{"formula": "tetragonal Al₂CS", "sg": "I-42d", "xc": "the RPA on formation and cohesion (on r2SCAN's orbitals)", "formation energy by the RPA [eV per atom]": -0.82, "cohesive energy by the RPA [eV per atom]": 4.89}
{"formula": "rock-salt NbC", "expt.": "formation enthalpy = -140.7 kJ/mol (298 K), cohesive energy = 384 kcal/mol", "xc": "the RPA on formation and cohesion (on r2SCAN's orbitals)", "formation energy by the RPA [eV per atom]": -0.66, "cohesive energy by the RPA [eV per atom]": 7.69}